Computed values

formula  symmetry  system  theory  remark  computed band gap [eV]  experiment
(001) B1 CsCl surface  -  13.8 Å film  LDA  -  4.5  bulk CsCl (Pm-3m): band gap 8.3 eV
Fe1 Sb2 Sc3 Y3  Amm2  -  AM05  -  0.0  -
zinc-blende InSb  -  -  B3PW91  doubtful: the run may have ended in a false, metastable or unconverged electronic or spin state  0.0  band gap 0.18 eV (sphalerite, at Γ)
(11-20) As2 Ga2 In1 P1 surface  P3m1  6.1 Å film  HSE06  -  1.0  -
(11-20) Al1 Cu2 In1 O4 surface  R-3m  4.6 Å film  PBEsol  -  0.4  -
Nb1 Sb2  C2/m  -  PBEsol  -  0.0  -
In2Ga2Te2SeS  Cm  -  HSE06@PBE  -  0.8  -
(100) Ni2 Si2 Y1 surface  I4/mmm  7.9 Å film  PW91  -  0.0  -